* 1T-PdTe₂, crystal structure from r2SCAN: r2SCAN (remark: without dispersion, so weakly bound layers or chains may lie too far apart) average Fermi velocity 8.17 ×10⁵ m/s
* CaPdIn2 in Cmcm, r2SCAN structure, axes a < c < b: HSE06 average Fermi velocity 8.41 ×10⁵ m/s
* SrCd2Ge2 in I4/mmm, r2SCAN structure: r2SCAN average Fermi velocity 6.44 ×10⁵ m/s
* Al₃Pd₂Ca in No. 191, crystal structure from r2SCAN: PBEsol average Fermi velocity 6.26 ×10⁵ m/s